Within N12, triclinic Ir4P5N3 (space group P1, No. 1) is found to have an energy of mixing from IrN2 and IrP2 in the P21/c structure of 98.62 meV/atom.